First-principles data

compound; symmetry; functional; B_0 [GPa]
LiMgAlF6; P42nm; DFT (r2SCAN); 90
Sc3NbB6; Amm2; DFT (r2SCAN); 192